DFT results

Q: What does HSE06 on r2SCAN geometries give for a Ga atom (bonded to 4 O; 3.72 Å from the defect) at an O vacancy holding one H (charge +1; as H on metal; the missing O was bonded to 1 In and 2 Ga; nearest metals Ga at 1.9 Å, Ga at 1.9 Å, In at 2.4 Å, In at 3.4 Å and Ga at 3.5 Å) in amorphous indium gallium oxide with an atomic In:Ga ratio of 1:1 (remark: such values missed their lab check; a learned potential made the glass)?
A: The ⁷¹Ga quadrupole coupling C_Q (eQV_zz/h) is 6.9 MHz.